DFT results

the calcium nickel antimonide CaNi2Sb2 [No. 129] was studied in r2SCAN, where its Ca 3d PDOS at E_F (states/eV/Ca atom) equals 0.30, its Ni 3d PDOS at E_F (states/eV/Ni atom) equals 0.65, its Sb 5s PDOS at E_F (states/eV/Sb atom) equals 0.067 and its Sb 5p PDOS at E_F (states/eV/Sb atom) equals 0.40. Within r2SCAN, Ba8Ag2P [C2/m] is found to have a Ba 5d PDOS at E_F (states/eV/Ba atom) of 0.73, an Ag 4d PDOS at E_F (states/eV/Ag atom) of 0.012 and a P 3p PDOS at E_F (states/eV/P atom) of 0.15.